Calculated properties

Calculations on the hcp Ru (10-11)[1-210] symmetrical tilt grain boundary containing C (interstitial solute, areal density 2.53 nm⁻²) with r2SCAN + Landauer transport (remark: this method missed its lab check on pure metals' clean boundaries; may not be converged) yield a specific resistance added to the clean boundary's of 0.176 fΩ m², a specific resistance of 0.460 fΩ m², a mean electron reflection probability of 42.8 % and a Landauer conductance per area of 0.9292 ×10¹⁵ S/m².
Calculations on the reaction CH3I* → CH3* + I* on Si-terminated NiSi2(111) with harmonic transition-state theory on rev-vdW-DF2 (remark: this method missed its lab check on barriers) yield a log10 of the forward rate constant in s⁻¹ (200 °C) of 6.0, a log10 of the forward rate constant in s⁻¹ (300 °C) of 7.0, a log10 of the forward rate constant in s⁻¹ (400 °C) of 7.7, a log10 of the backward rate constant in s⁻¹ (300 °C, per site at unit coverages) of -8.8 and a log10 of the reaction probability per collision from the gas (300 °C) of -4.9.
With RPBE//rev-vdW-DF2, we obtain for CCHCH(C)O(a) → CCHCHO(a) + C(a) on the iridium (111) surface (remark: not checked against measurements) a reaction energy (each species adsorbed separately) of -0.85 eV.
Calculations on the gas-phase dissociative ionization e⁻ + ZnCl(OiPr) → Zn(OiPr)⁺ + Cl + 2 e⁻ with CCSD(T)//ωB97X-D3(BJ) (remark: not checked against measurements) yield a thermochemical threshold energy at 0 K of 12.55 eV.
With HSE06-D3(BJ)//r2SCAN+rVV10, we obtain for the reaction Hf(CH3)2* + F* + CH4(g) → Hf(CH3)3* + HF(g) at a top Hf atom (originally bonded to 6 F) on HfF4 (100) (surface area of 1.52 nm² per cell) (remark: not checked against measurements) a reaction energy of the ligand's uptake of 2.98 eV.
With HSE06 (relaxed in HSE06), we obtain for an O vacancy holding one H in amorphous In-Sn-Zn oxide (In:Sn:Zn = 3:1:2) (remark: a learned potential made the glass; not checked against measurements; in r2SCAN it would probably ionise first at some sites) a standard deviation over sites of the lowest single-hop barrier (charge +1, from H on metal to a hydroxyl) of 0.56 eV and a standard deviation over sites of the lowest single-hop barrier (charge +1, H moves among the metals) of 0.75 eV.
Calculations on a Mn_{Ga} center in GaN (charge 0, spin 2, about C3v symmetry, nucleus: Ga with 4 N at 1.95 to 1.96 Å, 3.17 Å from the atom with the most spin, mean of 3 alike) with HSE06 (remark: the isotropic part lacks core polarization) yield an isotropic ⁶⁹Ga hyperfine coupling a of 6.54 MHz and an axial ⁶⁹Ga hyperfine coupling b (A∥ = a + 2b) of 0.56 MHz.
With LDA on r2SCAN+rVV10 geometries, we obtain for an La_Hf–V_O pair at the 180° domain wall lying in the (010) plane of the polar o-phase (Pca2₁) of Hf0.5Zr0.5O2 (Pbca-type DW (tetragonal-mode reversal, no polar-layer shift), alternating (001) cation planes, charge state +1, complex at (0, 0, 0) and (-0.25, -0.25, 0.25) of the nonpolar parent, 3-coordinate O site, 53 Å² of DW per complex, DW migration with O crossing the cation plane) (remark: not checked against measurements) a barrier for the same area of wall without the defect of 0.766 eV.
With r2SCAN+rVV10//rev-vdW-DF2, we obtain for the dissociation of adsorbed COOH into adsorbed CO2 and H on the Al/Sc-terminated Al3Sc(111) surface (remark: the same calculation in rev-vdW-DF2 missed its lab check) an activation barrier from the adsorbed reactant of 0.84 eV.
Calculations on the fcc Cu(111) / D022 Al3Ti(112) junction (bottom-to-top order, 15:3 surface-cell match, maximum strain 2.2%, 11° twist between close-packed rows of successive crystals) with PBEsol (remark: the same calculation in r2SCAN missed its lab check; an idealized interface) yield a work of adhesion (between the lower Cu and the upper Al3Ti) of 2.97 J/m².
With RPBE//rev-vdW-DF2, we obtain for H/NiSi(111) adlayer system with atomic H on the mixed Ni/Si termination (in-plane cell area 1.16 nm²) (remark: not checked against measurements) a mean formation energy per adsorbate (0.9 per nm², against H2(g)) of -0.53 eV, a mean formation energy per adsorbate (2.6 per nm², against H2(g)) of -0.53 eV, a mean formation energy per adsorbate (5.2 per nm², against H2(g)) of -0.32 eV, a mean formation energy per adsorbate (7.8 per nm², against H2(g)) of -0.17 eV, a mean formation energy per adsorbate (13.0 per nm², against H2(g)) of -0.07 eV and a mean formation energy per adsorbate (15.5 per nm², against H2(g)) of 0.00 eV.
With r2SCAN+rVV10, we obtain for wurtzite AlN with 25% Sc on the cation sublattice ((0001)-oriented film at -3% biaxial strain, single Al36Sc12N48 special quasirandom structure, monodomain) a clamped-ion piezoelectric constant e33 of -0.69 C/m², an internal-strain part of the piezoelectric constant e33 of 2.07 C/m² and a clamped-ion elastic constant C33 of 440 GPa.